DFT results

Calculations on a Te monovacancy in Mg₃SeTe₂ [Cc] (4a site at (0.39, 0.25, 0.64)) with r2SCAN+rVV10 with HSE06 band edges (remark: further charges may be stable) yield a number of unpaired electrons (q = +2) of 0.00, a number of unpaired electrons (q = 0) of 0.00 and a number of unpaired electrons (q = -1) of 1.